DFT results

A free-standing 2D crystal of Sn₂SSe₃ in Cm (1 monolayer) was studied in r2SCAN+D3(BJ), where its energy of formation equals -0.40 eV per atom.

Within GGA-PBEsol, WNi3Zn2 in P4/mmm is found to have an energy of formation of -0.18 eV per atom.